| Crystal | Symmetry | Case | Method | Remark | Result |
|---|---|---|---|---|---|
| monoclinic Zr2CoSi2 | C2/m, No. 12 | uniaxial [100] strain of -2% | GAM | - | DOS within ~0.2 eV of E_F 0.648 states/eV per atom; E_strained − E_unstrained 5.454 meV/atom; uniaxial stress σ (positive in tension) -5.613 GPa |
| InGa3Sb3As | Pmm2 | - | GGA-PBEsol | - | average volume per atom 28.4 Å^3/atom |
| monoclinic Au2N2C2SO | Pm, No. 6 | biaxially strained by +3% in the (001) plane | r²SCAN+D3(BJ) | - | lowest zone-center optical phonon frequency (negative if imaginary) 44.21 1/cm |
| tetragonal Ca2AgInTe4 | I-42m, No. 121 | - | r²SCAN | without LO-TO splitting | highest optical phonon frequency at Γ 201 1/cm |